{"formula": "monoclinic Nd₂O₄", "sg": "C2/m, monoclinic", "case": "hole transport", "xc": "r2SCAN + SOC", "Seebeck coefficient (1e+18 cm⁻³ doping, 900 K) [μV/K]": 847, "Seebeck coefficient (1e+19 cm⁻³ doping, 900 K) [μV/K]": 649, "Seebeck coefficient (1e+20 cm⁻³ doping, 900 K) [μV/K]": 451, "Seebeck coefficient (1e+21 cm⁻³ doping, 900 K) [μV/K]": 256}
{"formula": "Zn2SnSiN4", "sg": "Pmn21", "case": "holes", "xc": "r2SCAN + SOC", "Seebeck coefficient (1e+18 cm⁻³ doping, 900 K) [μV/K]": 751, "Seebeck coefficient (1e+19 cm⁻³ doping, 900 K) [μV/K]": 553, "Seebeck coefficient (1e+20 cm⁻³ doping, 900 K) [μV/K]": 356, "Seebeck coefficient (1e+21 cm⁻³ doping, 900 K) [μV/K]": 167}